Computed values

Formula; Symmetry; Method; Result
C5H8N4OS; P2_1/c, No. 14; r2SCAN+rVV10; "electron density-of-states effective mass 7.0 m_e; effective density of states in the conduction band at 300 K 4.6e+20 per cm³; energy of the next conduction band above the lowest one 0.00 eV; mh* 9.4 m_e; valence band DOS mass 7.9 m_e; hole effective density of states (Nv) at 300 K 5.6e+20 per cm³"
Cs4RbCuSb2; R-3m; r2SCAN+rVV10; "electron density-of-states effective mass 0.24 m_e; effective density of states in the conduction band at 300 K 2.9e+18 per cm³; energy of the next conduction band above the lowest one 0.49 eV; mh* 1.2 m_e; valence band DOS mass 2.4 m_e; hole effective density of states (Nv) at 300 K 9.3e+19 per cm³"
RbCrReO6; C2, No. 5; r2SCAN+U; "electron density-of-states effective mass 7.5 m_e; effective density of states in the conduction band at 300 K 5.2e+20 per cm³; energy of the next same-spin conduction band above the lowest conduction band 0.67 eV; energy separation to the opposite-spin conduction band minimum 0.71 eV; mh* 5.1 m_e; valence band DOS mass 10 m_e"
RbLiZrSe3; P2_1/m, No. 11; r2SCAN+rVV10; "electron density-of-states effective mass 2.3 m_e; effective density of states in the conduction band at 300 K 8.8e+19 per cm³; energy of the next conduction band above the lowest one 0.22 eV; mh* 0.90 m_e; valence band DOS mass 3.7 m_e; hole effective density of states (Nv) at 300 K 1.8e+20 per cm³"
LiCeSnCl6; P-31c, No. 163; r2SCAN+U; "electron density-of-states effective mass 20 m_e; effective density of states in the conduction band at 300 K 2.2e+21 per cm³; energy of the next same-spin conduction band above the lowest conduction band 0.00 eV; energy separation to the opposite-spin conduction band minimum 0.76 eV; valence band DOS mass 28 m_e; hole effective density of states (Nv) at 300 K 3.8e+21 per cm³"
X1-La2SiO5; -; DFT (r2SCAN); "electron density-of-states effective mass 1.8 m_e; effective density of states in the conduction band at 300 K 5.9e+19 per cm³; energy of the next conduction band above the lowest one 0.01 eV; mh* 7.4 m_e; valence band DOS mass 12 m_e; hole effective density of states (Nv) at 300 K 1.1e+21 per cm³"
C16H12BrNO5S; P-1, No. 2; r2SCAN+rVV10; "electron density-of-states effective mass 11 m_e; effective density of states in the conduction band at 300 K 9.5e+20 per cm³; energy of the next conduction band above the lowest one 0.00 eV; mh* 10 m_e; valence band DOS mass 5.7 m_e; hole effective density of states (Nv) at 300 K 3.4e+20 per cm³"
Rb2SrCeO4; P2/m, No. 10; DFT (r2SCAN); "electron density-of-states effective mass 22 m_e; effective density of states in the conduction band at 300 K 2.6e+21 per cm³; energy of the next conduction band above the lowest one 0.04 eV; mh* 2.3 m_e; valence band DOS mass 5.1 m_e; hole effective density of states (Nv) at 300 K 2.9e+20 per cm³"
NaTl3Np2S6; C2/m, No. 12; r2SCAN+rVV10; "electron density-of-states effective mass 6.0 m_e; effective density of states in the conduction band at 300 K 3.7e+20 per cm³; energy of the next same-spin conduction band above the lowest conduction band 0.07 eV; mh* 1.1 m_e; valence band DOS mass 1.4 m_e; hole effective density of states (Nv) at 300 K 4.3e+19 per cm³"
Cu3MnV4O14; P1, No. 1; r2SCAN+U; "electron density-of-states effective mass 7.3 m_e; effective density of states in the conduction band at 300 K 5e+20 per cm³; energy of the next same-spin conduction band above the lowest conduction band 0.04 eV; mh* 27 m_e; valence band DOS mass 14 m_e; hole effective density of states (Nv) at 300 K 1.3e+21 per cm³"
α-(O2)AuF6; -; r2SCAN+rVV10; "electron density-of-states effective mass 8.8 m_e; effective density of states in the conduction band at 300 K 6.6e+20 per cm³; energy of the next same-spin conduction band above the lowest conduction band 2.15 eV; energy separation to the opposite-spin conduction band minimum 0.67 eV; mh* 5.0 m_e; valence band DOS mass 5.1 m_e"
CsBr2F; P4/mmm, No. 123; r2SCAN+rVV10; "electron density-of-states effective mass 1.0 m_e; effective density of states in the conduction band at 300 K 2.5e+19 per cm³; energy of the next conduction band above the lowest one 3.42 eV; mh* 2.0 m_e; valence band DOS mass 4.6 m_e; hole effective density of states (Nv) at 300 K 2.5e+20 per cm³"